DFT results

Formula  Space group  Method  Bulk modulus [GPa]
CsCl-type InLa  -  r²SCAN  52
monoclinic NbO4Zr  No. 12  r²SCAN  182
tetragonal Ni2ScSi2  No. 129  r²SCAN  161
rhombohedral Ag3Au2Mg  No. 155  r²SCAN  109